DFT results

r2SCAN predicts that Nb6VAu [Cmmm] has a volume-normalised absorption cross-section of a small spherical particle in water over 400–700 nm of 13 μm²/μm³ and a volume-normalised absorption cross-section of a small spherical particle in water over 700–1350 nm of 2.9 μm²/μm³.

r²SCAN+SOC gives K2CuCrS4 [Fddd] a m_orb(Cu) for M ∥ c of 0.006 Bohr magnetons, a m_orb(Cr) for M ∥ c of -0.013 Bohr magnetons, an orbital moment μ_L of Cu for b-axis magnetisation of 0.009 Bohr magnetons and an orbital moment μ_L of Cr for b-axis magnetisation of -0.019 Bohr magnetons.

r2SCAN predicts that orthorhombic BiAu4 [Imma] has a Drude plasma energy ħΩ_p of 4.83 eV, an rms electron group velocity at E_F of 7.84 ×10⁵ m/s, a ρ·λ of 17.9 ×10⁻¹⁶ Ω m², a minimum plasma frequency of 3.73 eV, a highest plasma frequency ω_p in any direction of 5.30 eV and a ρλ along the most favorable axis of 14.6 ×10⁻¹⁶ Ω m².

r²SCAN+rVV10 gives orthorhombic Ca4AsNTe [Cmcm] a bulk modulus B of 56 GPa.

r²SCAN+U gives monoclinic trimanganese bis(orthophosphate) (Mn3(PO4)2) [P21/c] an effective mass of electrons along the crystallographic b axis of 0.46 m₀, an effective mass m_n* for electrons 11° away from the c axis of 0.48 m₀ and an electron effective mass at 11° from the normal to the bc plane of 0.48 m₀.

r2SCAN gives orthorhombic Rh3Co3Nb2 [Pmmm] a bulk resistivity times mean free path along the axis where the product is largest of 19.0 ×10⁻¹⁶ Ω m² and a current spin polarisation P of -30 %.

r²SCAN+rVV10 gives Li2ZnAt4 [I-42m] a conduction-band effective mass of 0.27 m₀.

r2SCAN predicts that rhombohedral RhNi7Mg3Y [R3m] has a Drude plasma energy ħΩ_p of 3.07 eV, an rms electron group velocity at E_F of 2.37 ×10⁵ m/s, a ρ·λ of 14.2 ×10⁻¹⁶ Ω m², a minimum plasma frequency of 2.89 eV, a highest plasma frequency ω_p in any direction of 3.15 eV and a ρλ along the most favorable axis of 13.6 ×10⁻¹⁶ Ω m².